[PBE] Hf4SeS7, two-dimensional (2D) nanosheet: calculated smallest direct gap = 1.091 eV